When NiIrSrBaO6 (F-43m, cubic) is calculated with TPSS, the net magnetic moment is 0.50 μB/atom.
We ran DFT (r2SCAN) on FeV2 (Fmmm, orthorhombic) (remark: doubtful) and found that its net magnetic moment is 0.27 μB/atom.
When AlCoIrZr (F-43m, cubic) (ε_biax = +1.2% in the (001) plane) is calculated with hybrid DFT (HSE06), the net magnetic moment is 0.25 μB/atom.
When Co3TiSc2 (P2/m, monoclinic) is calculated with vdW-DF, the net magnetic moment is 0.18 μB/atom.
We ran WC on TiAgAu (I4mm) and found that its net magnetic moment is 0.13 μB/atom.
When Sr2Fe2OS2Cl2 (I4/mmm) (-2% uniaxial strain along [001]) is calculated with r2SCAN+SOC, the net magnetic moment is 0.89 μB/atom.
When MnPtO4 (P-1) is calculated with TASK, the net magnetic moment is 0.00 μB/atom.
When Sn3Co6TiZr2 (Immm, orthorhombic) is calculated with DFT (r2SCAN), the net magnetic moment is 0.50 μB/atom.
We ran hybrid DFT (HSE06) on Al3Cr (I4/mmm, tetragonal) and found that its net magnetic moment is 0.00 μB/atom.
When D03 Fe3Si (ε_[001] = -0.8%, uniaxial) is calculated with HISS, the net magnetic moment is 2.09 μB/atom. Measurements on unstrained Fe3Si (D0_3, Fm-3m) find a saturation moment per atom of 1.15 μB (polycrystal, 300 K, MPMS magnetometry).
When Fe2PtPd (Cmmm) is calculated with MS0, the net magnetic moment is 1.73 μB/atom.
When CoKO2 (P4/nmm, tetragonal) (ε_biax = +2% in the (001) plane) is calculated with LDA+U (remark: not the ground state), the net magnetic moment is 1.00 μB/atom.
When Ni5Pt (P-6m2, hexagonal) (ε_biax = -1.5% in the (0001) plane) is calculated with HSEsol, the net magnetic moment is 0.78 μB/atom.
We ran rSCAN on VAu (P4/nmm) (at 16 GPa) and found that its net magnetic moment is 0.44 μB/atom.
When Pt5Mn (Cmmm, orthorhombic) ((010) biaxial strain, ε∥ = +2%, ε⊥ = 0) is calculated with HISS, the net magnetic moment is 1.10 μB/atom.
When AuCo2Fe2Ti (Imm2, orthorhombic) ((001) biaxial strain, ε∥ = +2%, ε⊥ = 0) is calculated with rev-vdW-DF2 (remark: doubtful), the net magnetic moment is 1.09 μB/atom.
When NiCrF6 (R-3, rhombohedral) is calculated with DFT (r2SCAN), the net magnetic moment is 0.00 μB/atom.
We ran hybrid DFT (HSE06) on GaNi2Mn (Fm-3m, cubic) and found that its net magnetic moment is 1.50 μB/atom. Experiment gives it a saturation moment per atom of 1.04 μB (L21, spontaneous magnetisation at 4.2 or 5 K).
We ran DFT-PBEsol on CoMnB (Ima2, orthorhombic) and found that its net magnetic moment is 0.73 μB/atom.
We ran rVV10 on PdNiTcSe6 (P312, trigonal) and found that its net magnetic moment is 0.21 μB/atom.
We ran vdW-DF-cx on IrLa6O12 (R-3, rhombohedral) (ε_[0001] = +2.4%, uniaxial) and found that its net magnetic moment is 0.16 μB/atom.
We ran DFT-PBEsol on TiNi2Pb (Fm-3m) (on the lattice of TiNi2Sn) and found that its net magnetic moment is 0.00 μB/atom.
When TiPtCu2 (P4/mmm) (on the lattice of HfPtCu2) is calculated with BLYP, the net magnetic moment is 0.27 μB/atom.
When Cu2SrF6 (P-31m, trigonal) is calculated with DFT-PBEsol, the net magnetic moment is 0.22 μB/atom.
When PtNiF6 (R-3, rhombohedral) (ε_biax = -0.75% in the (10-10) plane) is calculated with B1WC, the net magnetic moment is 0.25 μB/atom. Experiment gives unstrained PtNiF6 (LiSbF6 type, R-3) a saturation moment per atom of 0.136 μB (4.2 K, magnetization vs 1/H).
We ran DFT-PBEsol on LiNi2IO6 (R3) and found that its net magnetic moment is 0.00 μB/atom.
When AlCoIrTi (F-43m, cubic) (P = 16 GPa) is calculated with WC, the net magnetic moment is 0.24 μB/atom.
When VH4O2BrCl (Cm, monoclinic) is calculated with RS-DDH (remark: not the ground state), the net magnetic moment is 0.33 μB/atom.
When AlPtNiMn (F-43m, cubic) is calculated with DFT (LDA), the net magnetic moment is 1.00 μB/atom.
When InNiVBr6 (P312) is calculated with optB86b-vdW (remark: not the ground state), the net magnetic moment is 0.44 μB/atom.
When NiMnBaAs2 (F222, orthorhombic) is calculated with PBEsol+SOC, the net magnetic moment is 0.57 μB/atom.
We ran DFT (LDA) on MnBaAs (P4/nmm, tetragonal) and found that its net magnetic moment is 0.56 μB/atom.